At the MACE-MPA-0 (machine-learned potential) level, BaCu2P4 (I4/mmm) shows a formation energy per atom of -0.45 eV atom⁻¹. According to HSE06+D3(BJ), rhombohedral InGaSSe (R3m) (under biaxial strain of -3% in the (0001) plane, other dimensions fixed) has a calculated electronic band gap of 1.92 eV.